Computed values

PBEsol on rescaled r2SCAN geometries run on RuAl (No. 221), isolated 0.63 nm thick (110) slab, 3 atomic layers thick, top surface covered by an ordered chlorine overlayer at 7.9 atoms nm⁻² (remark: functionals differ widely on its moments) finished: density of states at the Fermi energy per conductor atom = 0.758 states/(eV atom)
PBEsol on rescaled r2SCAN geometries run on RuSi (No. 221), isolated 1.02 nm thick (100) slab, atomic layers: 7, termination: Si on both faces (remark: functionals differ widely on its moments) finished: density of states at the Fermi level = 0.648 states/(eV atom)
PBEsol + non-self-consistent spin-orbit coupling on rescaled r2SCAN geometries run on MoSi2 (No. 139), isolated 3.13 nm thick (001) slab, 24-atomic-layer slab, Si-terminated on both sides, unrelaxed spacing of 1.29 Å to the subsurface Mo layer finished: density of states at the Fermi level = 0.176 states/(eV atom)
PBEsol run on Mo (No. 229), Al randomly substituted for Mo, 6.0 for every 100 atomic sites of the perfect crystal finished: density of states at the Fermi level = 0.55 states/(eV atom)
PBEsol run on NiAl (No. 221), vacancies created by randomly removing Al atoms, c = 11.8/100 per lattice site, or 24% relative to Al sites only (remark: many defects may have changed form on relaxing; not fully relaxed) finished: density of states at the Fermi level = 0.54 states/(eV atom)
PBEsol run on WSi2 (No. 139), randomly located carbon interstitial defects (C_i), 12.2 for every 100 atomic sites of the perfect crystal (remark: the interstitials may not be on their most stable site; a cell changed shape, which a film might not allow) finished: density of states at the Fermi level = 0.23 states/(eV atom)
r2SCAN on PBEsol geometries run on TiSi2 (Fddd), randomly placed P atoms on Si sites, 6.2 per 100 lattice sites, or 9% of the Si sites finished: density of states at the Fermi level = 0.28 states/(eV atom)
PBEsol on rescaled r2SCAN geometries run on Ru (No. 194), isolated 1.71 nm thick (0001) slab, 8 atomic layers thick, top surface covered by an ordered nitrogen overlayer at 7.9 atoms nm⁻² finished: density of states at the Fermi energy per conductor atom = 0.917 states/(eV atom)
LDA on PBEsol geometries run on amorphous Ta48Al12C40, melt-quenched (remark: some light atoms bonded to each other; one sample is partly crystalline; a learned potential made the glass) finished: N(EF) = 0.35 states/(eV atom)
r²SCAN run on IrAl (No. 221), isolated 3.03 nm thick (111) slab, atomic layers: 35, termination: Al on both faces finished: density of states at the Fermi level = 0.191 states/(eV atom)
RPBE on rescaled r2SCAN geometries run on Rh (Fm-3m), free-standing 1.76 nm thick (111) film, 8 atomic layers (remark: the relaxation wasn't fully converged; functionals differ widely on its moments) finished: density of states at the Fermi level = 1.47 states/(eV atom)
PBEsol on rescaled r2SCAN geometries run on Ir (No. 225), isolated 1.78 nm thick (111) slab, 8 atomic layers thick, top surface covered by an ordered fluorine overlayer at 7.8 atoms nm⁻² finished: density of states at the Fermi energy per conductor atom = 0.881 states/(eV atom)